Formula; Symmetry; Case; Method; Result
AgGaSeTe; Cm; -2.4% uniaxial strain along [001]; DFT-r2SCAN; distance from Te to its farthest first-shell neighbor 3.256 Å
MnZn2Te3; Cm; -0.8% uniaxial strain along [100]; DFT-PBE; "distance from Te to its farthest first-shell neighbor 2.722 Å; average lateral strain 0.230 %"
Pb3CdSn2Te6; Amm2; -1% biaxial strain in the (100) plane; DFT-PBE; "distance from Te to its farthest first-shell neighbor 3.349 Å; strain perpendicular to the (100) plane 0.165 %"
Te2V2O9; Fdd2; -; DFT-PBEsol; distance from Te to its farthest first-shell neighbor 1.940 Å
WMo3Te8; Pmm2; -; rev-vdW-DF2; distance from Te to its farthest first-shell neighbor 2.736 Å
Mn2SeTe; C222; -2% uniaxial strain along [001]; DFT-PBEsol; "distance from Te to its farthest first-shell neighbor 2.646 Å; average lateral strain 0.854 %"
Cd4SSeTe2; Pm; +1.5% biaxial strain in the (001) plane; DFT-PBEsol; "distance from Te to its farthest first-shell neighbor 2.841 Å; strain perpendicular to the (001) plane -1.702 %"
WMoTe4; Pm; +2% biaxial strain in the (001) plane; PBE+D3(BJ); "distance from Te to its farthest first-shell neighbor 2.849 Å; strain perpendicular to the (001) plane -1.883 %"
Hg4SeTe2S; Aem2; -0.75% biaxial strain in the (001) plane; DFT-PBEsol; "distance from Te to its farthest first-shell neighbor 2.813 Å; strain perpendicular to the (001) plane 1.092 %"
In2TeS; Fmmm; at 1 GPa; DFT-PBEsol; "distance from Te to its farthest first-shell neighbor 2.807 Å; relative volume change -4.169 %"
Ge6SSe3Te2; C2/m; at 1.5 GPa; DFT-r2SCAN; "distance from Te to its farthest first-shell neighbor 2.951 Å; relative volume change -2.877 %"
Ge2Bi2Te5; Cm; +2% biaxial strain in the (010) plane; DFT-PBEsol; "distance from Te to its farthest first-shell neighbor 3.373 Å; strain perpendicular to the (010) plane -0.202 %"